Calculated properties

With r2SCAN+U, we obtain for BaCuO2 (space group Cmcm) (remark: with a line 91% as strong at 487 cm⁻¹) a frequency of the most intense IR-active mode of 408 cm⁻¹.